DFT results

- VOBr, sheet: rev-vdW-DF2 density of states within about 0.4 eV of the Fermi level 0.731 states/eV per atom, spin polarisation near the Fermi level 96.27 %, largest spin moment on one atom 1.853 μB
- MoCrTe4 (P-6m2), neutral Cr vacancy (V_Cr), simulation box of 24 atoms: DFT-LDA density of states within about 0.4 eV of the Fermi level 0.584 states/eV per atom, net spin moment of the cell 0.000 μB, largest spin moment on one atom 0.000 μB
- Hf2Ti3N5 (I4/mmm): DFT (PBEsol) density of states within about 0.4 eV of the Fermi level 0.383 states/eV per atom
- ZrWS4 (P-6m2), Zr-site vanadium, 1 out of 4: DFT-LDA density of states within about 0.4 eV of the Fermi level 0.283 states/eV per atom, spin polarisation near the Fermi level 19.89 %, net spin moment of the cell 1.017 μB, largest spin moment on one atom 0.684 μB
- PdNiSi2 (P21/m), In substituting for Pd, 1 in 8: r2SCAN+rVV10+SOC density of states within about 0.4 eV of the Fermi level 0.344 states/eV per atom
- PtPd2NiSi4 (Pm), neutral Si vacancy (V_Si) (site 3 of 4), simulation box of 32 atoms: r2SCAN meta-GGA density of states within about 0.4 eV of the Fermi level 0.253 states/eV per atom
- YNi5 (P6/mmm), Ca substituting for Y, 1 in 6: DFT (PBE) density of states within about 0.4 eV of the Fermi level 1.141 states/eV per atom, spin polarisation near the Fermi level -34.12 %, net spin moment of the cell 9.557 μB, largest spin moment on one atom 0.403 μB
- LiIn2Ag (P4/mmm): optB88-vdW density of states within about 0.4 eV of the Fermi level 0.336 states/eV per atom
- ordered PtS0.75Se1.25 (P3m1): optB88-vdW density of states within about 0.4 eV of the Fermi level 0.200 states/eV per atom
- SnPt2Se6 (R-3), neutral Sn antisite on the Se site (Sn_Se), simulation box of 36 atoms: PBE+D3(BJ) density of states within about 0.4 eV of the Fermi level 0.244 states/eV per atom
- Nb2CN (Imm2): DFT (PBE) density of states within about 0.4 eV of the Fermi level 0.501 states/eV per atom
- Si6C5Ge (Pmm2): DFT (PBEsol) density of states within about 0.4 eV of the Fermi level 0.085 states/eV per atom
- IrCo2 (P-3m1): DFT (PBEsol) (remark: not the ground state) density of states within about 0.4 eV of the Fermi level 1.324 states/eV per atom, spin polarisation near the Fermi level -24.49 %, largest spin moment on one atom 1.624 μB
- Ti5NbN6 (C2/m): r2SCAN meta-GGA density of states within about 0.4 eV of the Fermi level 0.406 states/eV per atom
- filled skutterudite LaFe4P12, neutral P vacancy (V_P), simulation box of 34 atoms: revPBE density of states within about 0.4 eV of the Fermi level 0.241 states/eV per atom
- Li2Ca (Fd-3m), neutral Li vacancy (V_Li), simulation box of 24 atoms: DFT (PBEsol) density of states within about 0.4 eV of the Fermi level 0.768 states/eV per atom